[HSE06] CePuPS (space group R3m): calculated electronic band gap = 0.00 eV
[r²SCAN+rVV10] monoclinic Ba6AsS3Cl2 (space group #12): V/N = 33.2 A^3/atom
[r²SCAN+rVV10] CH4EuNaO7P2 (space group P21/c): effective DOS N_v (T = 300 K) = 1.1e+21 cm^-3, ΔE to next VB (same spin) = 0.00 eV, energy offset to the valence-band maximum of the other spin channel = 0.11 eV
[r²SCAN+U] monoclinic BaVAs2O8 (space group #14): magnetic moment per atom = 0.00 μB per atom
[r²SCAN] triclinic WRh5Ir4 (space group #1): optical reflectivity R at 450 nm = 72 %, optical reflectivity R at 550 nm = 74 %, optical reflectivity R at 633 nm = 75 %, optical reflectivity R at 650 nm = 75 %
[r²SCAN] tetragonal La2HfIn9 (space group #123): 5s orbital population per In atom (occupied states) = 1.1, occupied In 5s band center relative to the Fermi level = -5.33 eV, 5p orbital population per In atom (occupied states) = 1.9, occupied In 5p band center relative to the Fermi level = -2.98 eV
[r²SCAN] Ag2AuZn5 (space group I4/mmm): 4d orbital population per Ag atom (occupied states) = 9.9, occupied Ag 4d band center relative to the Fermi level = -5.50 eV, 5d orbital population per Au atom (occupied states) = 9.8, occupied Au 5d band center relative to the Fermi level = -5.52 eV, 3d orbital population per Zn atom (occupied states) = 10, occupied Zn 3d band center relative to the Fermi level = -7.97 eV
[r²SCAN] Ba3Sr4 (space group C2/m): first-neighbor distance r(Sr–Sr) = 4.09 angstrom, first-neighbor distance r(Ba–Ba) = 4.15 angstrom
[HSE06] BaEu2(PO4)2 (space group R-3m): calculated electronic band gap = 3.76 eV
[r²SCAN] triclinic Lu3TaO7 (space group #2): B/G = 1.94, longitudinal wave velocity = 5.48 km/s, shear wave velocity = 3.03 km/s, average speed of sound = 3.38 km/s, Debye temperature T_D = 431 K, minimum lattice thermal conductivity κ_min = 1.2 W/(m K)
[r²SCAN] Y2(SeO3)3 (space group P-1): CB effective mass m_e* at 29° from the a* direction = 1.4 mₑ, effective electron mass at 23° to the b* axis = 2.0 mₑ, effective mass of electrons at an angle of 9° to [011] = 4.9 mₑ
[r²SCAN] tetragonal ScMg2Ga3 (space group #123): ρ = 4.54 g/cc